Computed values

Au$_{4}$Ga$_{3}$ in I4/mmm by r2SCAN → unscreened free-carrier plasma energy ħω_p 5.86 eV, minimum principal-axis bare plasma energy ħω_p,min 4.10 eV, lowest plasmon excitation energy 10.88 eV, plasmonic figure of merit −ε′/ε″ at 633 nm 0.70, percentage of solar radiation absorbed by an opaque slab 27 %, T$_{vis}$ of a 10 nm film 18 %